| Formula | Space group | Case | Functional | Remark | Result |
|---|---|---|---|---|---|
| β-Si₃N₄ (0001) surface without adsorbates | - | F atom (in F3Si; bonded to Si, and to Si of the surface) of reacted SiF4 (split into F3Si (on N and Si) and F (on Si)), 0.67 nm⁻² coverage | r2SCAN on r2SCAN+rVV10 geometries | the surface is metastable, as it has a lower form; other products may be lower | Bader atomic charge q(F) in the electronic ground state -0.89 e; QTAIM charge of F in the presence of the core hole, including the hole's charge -0.10 e; core-hole-induced increase in the adsorbate's Bader electron count (overestimates CT) 0.20 |
| bare Ta(110) | - | F atom (bonded to 2 Ta of the surface) of reacted NF3 (split into N (on Ta) and 3 × F (on Ta)), coverage 0.81 per nm² | r2SCAN on r2SCAN+rVV10 geometries | other products may be lower | Bader atomic charge q(F) in the electronic ground state -0.76 e; QTAIM charge of F in the presence of the core hole, including the hole's charge -0.07 e; core-hole-induced increase in the adsorbate's Bader electron count (overestimates CT) 0.33 |
| fluorinated (001)-oriented m-HfO₂ slab with 7.6 bridge-bonded F atoms per nm² | - | F atom (bonded to Mo; F-Mo 1.83 Å) of intact adsorbed MoF6, 0.95 nm⁻² coverage | r2SCAN on r2SCAN+rVV10 geometries | one of several forms of this termination; the surface is metastable, as it has a lower form; partly dissociated, with a bond stretched by over 18%; at best metastable, as a reacted form is lower | Bader atomic charge q(F) in the electronic ground state -0.51 e |
| hafnium metal | P6₃/mmc | vacancy-trapped fluorine, F at a site neighboring 3 Hf | DFT (r2SCAN) | - | F Bader charge -0.85 e; V_Bader(F) 11.5 Å³ |